First-principles data

Ga3Ni in P42/mnm / HSE06 / calculated energy band gap 0.0 eV
Al2CuNi2 in R3m, (11-20) surface, slab thickness = 6.7 Å / HSE03 / calculated energy band gap 0.0 eV